When barium bismuth titanate (P1, no. 1) is calculated with DFT-r2SCAN, the volume is 13.4 Å3/atom.